Computed values

At the r2SCAN level, an O atom (bonded to 1 In, 1 Ga and 1 Zn at 1.83 to 2.09 Å) in amorphous InGaZnO4 of low density (5.53 g/cm³) (defect-free, quenched sample 1) (remark: such values missed their lab check; a learned potential made the glass) shows a ¹⁷O quadrupolar coupling constant C_Q of 4.20 MHz and an asymmetry η_Q of the quadrupole coupling tensor of 0.43.
According to HSE06 on r2SCAN geometries, heavily doped Ge (Fd-3m) with Te substituting for 1.85% of the host atoms (8.1×10²⁰ cm⁻³) (periodic array of neutral dopants, at the undoped r2SCAN lattice, no spin-orbit coupling, conduction band edge taken at L) (remark: not checked against measurements) has a doping-induced valence band edge shift (aligned at the host cores) of -0.139 eV, an unfolded weight at the valence band edge E_v of 96 %, a Te contribution to the valence band maximum of 2.6 %, a dopant-induced CB edge shift (host-core reference) of -0.273 eV, a spectral weight P_Km(k) of the conduction band edge state of 82 % and a proportion of the CBM wavefunction residing on Te of 8.0 %.
At the LAK on r2SCAN geometries level, an In atom (bonded to 5 O and 1 H; to 6 O without the defect; 2.06 Å from the defect) at an O vacancy holding one H (charge +1; as H on metal; the missing O was bonded to 1 In and 2 Ga; nearest metals Ga at 1.8 Å, Ga at 2.2 Å, In at 2.3 Å, In at 3.2 Å and Ga at 3.2 Å) in amorphous indium-gallium oxide (3:1 In:Ga) (remark: such values missed their lab check, which had only other elements; a learned potential made the glass) shows a ¹¹⁵In quadrupolar coupling constant C_Q of 193 MHz.
At the HSE06 (partly with r2SCAN force constants) + T-matrix and Boltzmann transport level, Si replacing Al in alpha-Al2O3 in R-3c, #167 (charge -1, no free-carrier scattering, 1e20 defects/cm³) (remark: the same calculation in r2SCAN missed its lab check on dopants that give free carriers; the defect's scattering is probably a little low) shows a mean phonon scattering rate at 2 THz due solely to defect-induced IFC changes of 1.5 ns⁻¹, a mean phonon scattering rate at 3 THz due solely to defect-induced IFC changes of 9.7 ns⁻¹, a mean phonon scattering rate at 4 THz due solely to defect-induced IFC changes of 52 ns⁻¹, a mean phonon scattering rate at 6 THz due solely to defect-induced IFC changes of 240 ns⁻¹, a mean phonon scattering rate at 8 THz due solely to defect-induced IFC changes of 190 ns⁻¹ and a mean phonon scattering rate at 12 THz due solely to defect-induced IFC changes of 190 ns⁻¹.
According to r2SCAN+rVV10, initially bare cubic TaN(100), after adsorbing 20.8 Cl per nm² (0.77 nm² cell) (remark: a rebuilt layer, which a real surface needn't reach; from a provisional projection; r2SCAN+rVV10's magnetism here may be an artefact; the slab may be too thin; the starting surface has a lower form) has an initial mean ICOHP of intact Ta–N backbonds, surface Ta later bonded to 1 added Cl of -3.91 eV and a mean ICOHP per intact Ta–N back bond in the modified surface, surface Ta carrying 1 added Cl of -4.04 eV.
At the HISS level, Pt on Si's site in beta-Si3N4 in P63/m (net spin 0 μB at charge 0 and 1 μB at charge -1) shows a ΔQ (0/-1) of 3.23 amu^½ Å and a largest atom displacement on changing charge state, 0/-1 of 0.27 Å.
At the HSE06 on r2SCAN geometries level, a Zn atom (bonded to 4 O; 2.93 Å from the defect) at interstitial H (charge -1; as H on metal; nearest metals In at 1.8 Å, In at 1.9 Å, Zn at 2.9 Å, In at 3.0 Å and Zn at 3.4 Å) in amorphous indium-zinc oxide (2:1 In:Zn) (remark: such values missed their lab check; a learned potential made the glass; usually not the lowest form at this charge) shows a ⁶⁷Zn NQCC (C_Q) of -17.5 MHz.
According to ωB97M-V/SMD//B3LYP-D4, H3PO4-mediated aqueous Si–N bond hydrolysis in the Si(OSiH3)(NH2)2-NHSiH3 cluster model of SiO_xN_y (3 further explicit waters, etchant at 1 mol/L, associative path) (remark: this method missed its lab check; probably overstates the barrier, as another protonated group would leave first; ωB97M-V's Si-N barriers are far below those from measured etch rates) has a ΔG‡(25 °C, largest rise from reactants or any earlier minimum, incl. off-path) of 94.3 kJ/mol and a per-bond log10 TST rate (rate in s⁻¹) for 1 M etchant at T = 25 °C of -3.7.
According to r2SCAN, a pair made of Si replacing Hf and Si replacing Hf in monoclinic HfO2 (charge -2, C1 symmetry, atom: the defect's Si with the shorter distance to its nearest O, with 4 O as neighbours) has an on-site force constant along the stiffest axis (all other atoms fixed) of 43.1 eV/Å², a middle eigenvalue of the on-site force-constant matrix with all other atoms held fixed of 36.8 eV/Å² and an on-site IFC (softest axis, other atoms fixed) of 24.9 eV/Å².
According to harmonic transition-state theory on RPBE//rev-vdW-DF2, *CCH2CH2CHCCH2CHC → *CCH2CH2CCCH2CHC + *H over Ir(211) has a 200 °C forward rate constant, log10(k/s⁻¹) of -1.3, a 300 °C forward rate constant, log10(k/s⁻¹) of 1.2, a 400 °C forward rate constant, log10(k/s⁻¹) of 2.9 and a base-10 logarithm of the per-site reverse rate constant in s⁻¹ at 300 °C and unit coverages of -7.4.
At the ωB97M-V//ωB97X-D3(BJ) level, the F⁻ + GaI dissociation channel of isolated GaFI⁻ (remark: not checked against measurements) shows a dissociation energy at 0 K of 3.01 eV.
According to r2SCAN on r2SCAN+rVV10 geometries, a C atom (in CO; bonded to O, and to Ni of the surface) of reacted COS (split into CO (on Ni) and S (on Al and Ni)) on pristine NiAl (110) facet (coverage 1.08 per nm²) (remark: other products may be lower) has a C Bader charge (ground state) of 0.89 e, a QTAIM charge of C in the presence of the core hole, including the hole's charge of 0.20 e and a core-hole-induced increase in the adsorbate's Bader electron count (overestimates CT) of 1.10.
According to r2SCAN with HSE06 band edges, interstitial B in hexagonal La2O3 in P-3m1 (in the growth that favours it most, with chemical potentials relative to the elements of -0.4 eV for B) (remark: a lower state may be missing; not checked against measurements) has a formation energy at the VBM for charge state +3 of -8.10 eV, a formation energy at the VBM for charge state +1 of 0.07 eV, a formation energy at the VBM for charge state 0 of 3.99 eV, a formation energy at the VBM for charge state -1 of 7.91 eV, a formation energy at the VBM for charge state -2 of 12.39 eV and a formation energy at the VBM for charge state -3 of 16.54 eV.
At the HSE06 (partly with r2SCAN force constants) + T-matrix and Boltzmann transport level, Ga replacing Al in B3 AlSb (neutral) (remark: the same calculation in r2SCAN missed its lab check) shows a 300 K lattice thermal conductivity at a defect density of 1E17 cm-3 of 68.6 W m⁻¹ K⁻¹, a lattice thermal conductivity at 300 K for a defect concentration of 1 × 10¹⁸ cm⁻³ of 68.3 W m⁻¹ K⁻¹, a phononic thermal conductivity at 300 K with 1 × 10¹⁹ defects per cubic centimetre of 65.4 W m⁻¹ K⁻¹, a κ_L at 300 K with 1 × 10²⁰ defects/cm³ of 49.2 W m⁻¹ K⁻¹ and a lattice thermal conductivity at 300 K for a defect concentration of 1 × 10²¹ cm⁻³ of 23.3 W m⁻¹ K⁻¹.
At the ωB97M-V//ωB97X-D3(BJ) level, gaseous Mn(CO)4 (name: tetracarbonylmanganese) (remark: not checked against measurements; the double hybrid and the other functionals disagree; a ground state's spin is unsure) shows an AEA of 1.96 eV.
At the HISS + transition-state theory with r2SCAN prefactors level, V_O in a-In-Ga-Zn-O (In:Ga:Zn = 5:1:6) (162-atom sample no. 3) (remark: a learned potential made the glass; not checked against measurements; the highest saddle's energy is only estimated; corrected for the glass's own relaxation) shows an activation energy of the defect diffusion coefficient, charge +2, 100–400 °C of 1.47 eV and a log10 D_0 (cm²/s), q = +2, 100–400 °C of -2.3.